First-principles data

LAK with a full core hole on r2SCAN geometries run on amorphous InGaZnO4 (cooled at 3 K/ps), O atom (of a hydroxyl; neighbours Zn at 2.01 Å (which has 4 O), Zn at 2.03 Å (4 O), In at 2.19 Å (6 O); H at 1.004 Å; 1.0 Å from the defect) at interstitial H (charge +1; as a hydroxyl; nearest metals Zn at 2.4 Å, Zn at 2.4 Å, In at 2.6 Å, Zn at 2.7 Å and In at 2.9 Å) (remark: such values missed their lab check; a learned potential made the glass) finished: chemical shift of the O K absorption edge onset vs. the same atom with the defect absent = 1.57 eV, shift of the intensity-weighted mean energy of the O K-edge absorption vs. the same atom with the defect absent = 0.93 eV
hybrid DFT (HSE06) run on rutile (titania), Os-for-Ti substitution (Os(Ti)), charge +2, spin 1, about C2h symmetry, nucleus: Ti with 6 O at 1.92 to 2.01 Å, 3.6 Å from the atom with the most spin, mean of 2 alike finished: net unpaired spin inside the atomic Voronoi polyhedron = 0.008 electrons, s-projected spin magnetization within the atom's PAW sphere = 0.001 electrons, PAW-sphere p spin population of the atom = 0.001 electrons, d-projected spin magnetization within the atom's PAW sphere = 0.007 electrons